Computed values

We ran r2SCAN-D4//PBE0-D3(BJ) on the gas-phase reaction AsBr3 → AsBr2 + Br and found that its bond dissociation energy at 298 K (as an enthalpy) is 249.0 kJ mol⁻¹. We ran CCSD(T)//PBE0-D3(BJ) on the gas-phase reaction Sn(nPr)Cl3 → SnCl3 + nPr and found that its bond dissociation energy at 298 K (as an enthalpy) is 284.5 kJ mol⁻¹. We ran ωB97M(2)//PBE0-D3(BJ) on the gas-phase reaction MoF4Cl → MoF4 + Cl and found that its bond dissociation energy at 298 K (as an enthalpy) is 265.6 kJ mol⁻¹. We ran CCSD(T)//PBE0-D3(BJ) on the gas-phase reaction CdH2 → CdH + H and found that its bond dissociation energy at 298 K (as an enthalpy) is 303.3 kJ mol⁻¹. When the gas-phase reaction Ti(NMe2)3(NEt2) → Ti(NMe2)2(NEt2) + NMe2 is calculated with PBE0-D3(BJ) (remark: not checked against measurements), the bond dissociation energy at 298 K (as an enthalpy) is 316.4 kJ mol⁻¹ and the entropy of reaction at 298 K and 1 bar is 188 J/(mol K). When the gas-phase reaction AsCl2(OMe) → AsCl2 + OMe is calculated with PBE0-D3(BJ) (remark: not checked against measurements), the bond dissociation energy at 298 K (as an enthalpy) is 291.5 kJ mol⁻¹ and the entropy of reaction at 298 K and 1 bar is 171 J/(mol K). We ran ωB97M-V//PBE0-D3(BJ) on the gas-phase reaction GeCl3Br → GeCl2Br + Cl and found that its bond dissociation energy at 298 K (as an enthalpy) is 362.7 kJ mol⁻¹, its ΔG_rxn at 298 K and 1 bar is 318 kJ mol⁻¹, its ΔG_rxn at 500 K and 1 bar is 287 kJ mol⁻¹ and its ΔG_rxn at 700 K and 1 bar is 256 kJ mol⁻¹. We ran r2SCAN-D4//PBE0-D3(BJ) on the gas-phase reaction SnH3F → SnH3 + F and found that its bond dissociation energy at 298 K (as an enthalpy) is 485.3 kJ mol⁻¹. We ran PBE0-D3(BJ) on the gas-phase reaction V(NtBu)F3 → V(NtBu)F2 + F and found that its bond dissociation energy at 298 K (as an enthalpy) is 478.3 kJ mol⁻¹ and its entropy of reaction at 298 K and 1 bar is 161 J/(mol K). When the gas-phase reaction AsH2Ph → AsH2 + Ph is calculated with ωB97M(2)//PBE0-D3(BJ) (remark: not checked against measurements), the bond dissociation energy at 298 K (as an enthalpy) is 314.5 kJ mol⁻¹. We ran PBE0-D3(BJ) on the gas-phase reaction GeH3 → GeH2 + H and found that its bond dissociation energy at 298 K (as an enthalpy) is 245.2 kJ mol⁻¹ and its entropy of reaction at 298 K and 1 bar is 105 J/(mol K). We ran ωB97M(2)//PBE0-D3(BJ) on the gas-phase reaction TaO(OMe)3 → TaO(OMe)2 + OMe (remark: not checked against measurements) and found that its bond dissociation energy at 298 K (as an enthalpy) is 478.1 kJ mol⁻¹.